Calculated properties

The (100) surface of Ru2Rh3Pt4 (C2/m) (16.4 Å thick film) was studied in r2SCAN+SOC, where its electron work function equals 5.04 eV.
Within DFT-PBEsol, the (010) surface of HfTiBi (Pnma) (7.6 Å thick film) is found to have an electron work function of 3.71 eV.
Within HSE12s, the (110) surface of FeCo3Ni2 (C2/m) (9.6 Å thick film) (remark: doubtful: the run may have ended in a false, metastable or unconverged electronic or spin state) is found to have an electron work function of 4.30 eV.
The (010) surface of CaMgNi2In4 (Amm2) (6.3 Å film) was studied in DFT-PBEsol, where its electron work function equals 3.84 eV.
The (10-10) surface of Ca2PdAl3 (P6_3/mmc) (4.8 Å thick film) was studied in HSE03, where its electron work function equals 3.17 eV.
The (001) surface of Mg5Rh6Cu (Immm) (13.0 Å thick film) was studied in r2SCAN+SOC, where its electron work function equals 4.25 eV.
Within r2SCAN+SOC, the (110) surface of La2PdGa (P4/mmm) (10.3 Å thick film) is found to have an electron work function of 2.72 eV.
Within rev-vdW-DF2, the (001) surface of BaCa2Sn (Cmcm) (13.5 Å thick film) is found to have an electron work function of 2.50 eV.